Calculated properties

When adsorbed atomic H on the (111) surface of Co [Fm-3m] (unreconstructed, with the B step (close-packed, with a triangular microfacet), on the vicinal (332) surface with terraces 11.3 Å wide, one H per 7.3 Å of step, with H at the step, in an fcc hollow, bonded to 2 Co of the step's edge and 1 Co of the terrace) is calculated with RPBE on rescaled PBEsol geometries, the H magnetic moment is 0.0 μ_B.